Calculated properties

Task: estimate the PBEsol result for TaIr2Ga (space group P4/mmm).
Answer: B0 273 GPa